Calculated properties

According to scalar-relativistic r²SCAN, a single gas-phase pair of neutral Cr and Os atoms (lowest-energy state found, separate α and β spatial orbitals) has an expectation value of S² (0.7 Å apart) of 2.07, an expectation value of S² (0.8 Å apart) of 2.05, an expectation value of S² (0.9 Å apart) of 2.05, an expectation value of S² (1 Å apart) of 2.06, an expectation value of S² (1.1 Å apart) of 2.04 and an expectation value of S² (1.2 Å apart) of 2.01.

According to CCSD(T)//ωB97X-D3(BJ), the gas-phase diatomic BO dissociating to B + O (remark: not checked against measurements) has a bond dissociation energy at 0 K of 8.20 eV.

According to optB88-vdW on rev-vdW-DF2 geometries, an ordered monolayer of the thiol C10H5F17S (R-SH → RS* + ½ H2, R = 1H,1H,2H,2H-perfluorodecyl) on pristine (111) facet of Cu (coverage 3.64 molecules nm⁻², 2 per surface cell) (remark: not checked against measurements; without the metal adatoms that real thiolates bind) has a reaction energy per molecule (from the uncoated surface and the gas, negative if favourable) of -2.25 eV.

According to TASK on r²SCAN geometries, C-doped InAs (F-43m, 2.8×10²⁰ cm⁻³, 1.56% of In sites substituted) (periodically repeated neutral impurity, at the pure host's r2SCAN+rVV10 lattice constants, SOC not included) (remark: not checked against measurements; its carriers are neither clearly free nor bound) has a shift of the valence band edge on doping (aligned at the host's cores) of -0.010 eV, a spectral weight kept by the valence band edge of 97 % and a share of the valence band edge on C of 0.1 %.

According to HSE06-D3(BJ)//r²SCAN+rVV10, the reaction Ga(CH3)* + F* + CH4(g) → Ga(CH3)2* + HF(g) at a top Ga atom (originally bonded to 3 N and 3 F) on GaN(0001), with three F for every four top Ga atoms (1.40 nm² cell) (remark: not checked against measurements; a state may be metastable; the polar slab has an unscreened field) has a reaction energy of the ligand's uptake of 3.20 eV.

At the transition-state theory on optB88-vdW//r²SCAN+rVV10 (no better than guessing on published processes) level, the initial uptake of tricarbonyl(trimethylenemethane)ruthenium after the inhibitor hexanethiol (100 Pa; a full layer wherever it stays) on bare TiN(100) vs. a-SiO2, σ(OH) = 4.1 nm⁻² (precursor pressure at the surface 10 Pa) (remark: r2SCAN+rVV10 missed its lab check on sticking probabilities; first steps on ideal surfaces, not a film's selectivity; one patch of a glass that a learned potential made; the limits are for a further step that takes 1 s or no time; the reference surface relaxed to a lower form; the slab has a lower form; this approach missed its lab check on selectivity; uptake on TiN(100) may be too low) shows a lower limit of log10 of the uptake rate on TiN(100) over that on SiO2 (250 °C) of -64.3, a lower limit of log10 of the uptake rate on TiN(100) over that on SiO2 (350 °C) of -54.1, a upper limit of log10 of the uptake rate on TiN(100) over that on SiO2 (250 °C) of -62.0 and a upper limit of log10 of the uptake rate on TiN(100) over that on SiO2 (350 °C) of -50.1.

At the rev-vdW-DF2 level, SiH2I adsorbed on Si-terminated PtSi(011) (axes b < a < c) (remark: this method missed its lab check) shows a formation energy (against SiH4(g), HI(g) and H2(g)) of -1.79 eV.

According to DFT (PBEsol), wurtzite AlN with Gd on 16.7% of the cation sites ((0001) film at +1% biaxial strain, one quasi-random Al40Gd8N48 cell, uniform polarization reversal through the layered hexagonal structure) (remark: not checked against measurements) has a switching barrier of 325.4 meV per formula unit and an energy of the reversed state relative to the start, with the dopants left in place of 5.3 meV per formula unit.

According to DD-PBE0 on HSE06 geometries, the Hf interstitial in c-silicon (charge +2, spin 1, about C3v symmetry, nucleus: Si with 4 Si at 2.35 to 2.52 Å and 1 Hf at 2.78 Å, 2.78 Å from the atom with the most spin, mean of 3 alike) (remark: the ground state is unsure; the isotropic part lacks core polarization) has an isotropic ²⁹Si hyperfine coupling a of 3.06 MHz and an axial ²⁹Si hyperfine coupling b (A∥ = a + 2b) of -2.16 MHz.

According to r²SCAN + Boltzmann transport, Pd-terminated Fe2P-type Pd2Si(11-20) with a flat, clean surface (cut with its top layer 0.44 Å above the next (Pd) layer, primitive surface cell) (remark: this method missed its lab check on pure metals) has a diffuseness 1 - p of electron scattering (share of drift momentum lost, 0 if specular) of 0.182, an added resistivity times thickness per surface of a thick film (averaged over current directions) of 5.97 μΩ cm nm, an added resistivity times thickness per surface of a thick film (current along [0001]) of 4.07 μΩ cm nm, an added resistivity times thickness per surface of a thick film (current along [1-100]) of 7.88 μΩ cm nm, a diffuseness 1 - p of electron scattering (share of drift momentum lost, 0 if specular) (before relaxation) of 0.226 and an added resistivity times thickness per surface of a thick film (if it were fully diffuse) of 32.79 μΩ cm nm.

At the RPBE//rev-vdW-DF2 level, the dissociation of adsorbed Zn(N(CH3)2) into Zn* and N(CH3)2* on W(110) shows an activation barrier from the adsorbed reactant of 0.05 eV.

According to r²SCAN+rVV10//rev-vdW-DF2, an adlayer of CHC on Ni/Si-terminated NiSi(010) (axes b < a < c) (1.16 nm² cell) (remark: not checked against measurements; the surface itself rearranges; at best metastable in rev-vdW-DF2; may be far too high, as forms that rebuild the surface were set aside) has a mean formation energy per adsorbate (12.1 per nm², against CH4(g) and H2(g)) of 4.36 eV.

According to RPBE ΔSCF on r²SCAN+rVV10 geometries, a surface Mo atom (bonded to H, O and 10 Mo; 1.2 Å below the adsorbate-free surface's top heavy atom) beside reacted CF3COOH (split into C2F3O2 (on Mo) and H (on Mo)) on Mo(110) slab with a p(2×1) array of O adatoms in threefold-coordinated hollows (½ monolayer) (coverage 0.89 × 10¹⁴ cm⁻²) (remark: its lab check passed, but had no case like this; other products may be lower) has a core-level Mo 3d5/2 binding energy (from the Fermi level, calibrated to one measured line) of 228.06 eV and a core-level Mo 3d5/2 binding-energy shift (relative to the substrate's own line) of 0.16 eV.

At the ωB97M-V//ωB97X-D3(BJ) level, gaseous NHtBu (name: tert-butylaminyl radical) shows an adiabatic electron affinity of 0.74 eV.

According to B2GP-PLYP-D3(BJ)//ωB97X-D3(BJ), Cl-atom loss on electron ionization of gaseous LaCl2I (products: LaClI⁺ + Cl + 2 e⁻) (remark: not checked against measurements) has a thermochemical threshold energy at 0 K of 11.12 eV.

At the r2SCAN meta-GGA level, an O atom (bonded to 3 In; 3.54 Å from the defect) at an O vacancy holding one H (charge +1; as H on metal; the missing O was bonded to 4 In; nearest metals In at 2.0 Å, In at 2.3 Å, In at 2.6 Å, In at 2.6 Å and In at 3.5 Å) in non-crystalline In–Ga–Zn oxide with [In]:[Ga]:[Zn] = 4:1:1 (remark: such values missed their lab check; a learned potential made the glass) shows a quadrupole coupling C_Q of ¹⁷O of 3.27 MHz and a field-gradient asymmetry η of 0.55.